Computed values

- Cu (copper) (Fm3̄m), solute element W at the (100)-oriented free surface, substitutional W on a step-edge Cu site of unreconstructed vicinal (9 1̄ 1), 11.4 Å wide terraces, one W every 7.6 Å along the [011] step direction: PBEsol (remark: converged only to about 0.04 eV) work function minus that of the bare surface 0.09 eV
- Pt (platinum) (Fm3̄m), solute element Cu at the (111)-oriented free surface, Cu adsorbed against a close-packed step (type B, triangular microfacet), adatom spacing 8.3 Å along the step, unreconstructed vicinal (332) with 12.8 Å terraces: PBEsol (remark: converged only to about 0.04 eV) work function minus that of the bare surface -0.13 eV